## an α-In2Se3-type monolayer of Ga2S3, at +1% biaxial strain, in a form with sixfold metals and the middle anion centred (AbCaB), on the polar form's lattice
DFT (LDA) results
remark: not checked against measurements
total energy minus that of the polar structure: 368.67 meV per 5-atom cell

## 1L-In2S3 (α-In2Se3 type), in a form with sixfold metals and the middle anion centred (AbCaB), on its own relaxed lattice
DFT (r2SCAN) results
remark: not checked against measurements
total energy minus that of the polar structure: 36.98 meV per 5-atom cell